Calculated properties

At the r²SCAN level, monoclinic AlGa₃In₂P₆ (space group Cm) shows a cell volume per atom of 22 A^3/atom.

According to r²SCAN+D3(BJ), monoclinic Cd₂HgO₃ (space group Cc) has a cell volume per atom of 14 A^3/atom.

At the GGA-PBEsol level, hexagonal AsN₂PV₄ (space group P-6m2) shows a cell volume per atom of 11 A^3/atom.

At the vdW-DF2 level, Hf3Zr2MnGaSb2 (space group Amm2) shows a cell volume per atom of 23 A^3/atom.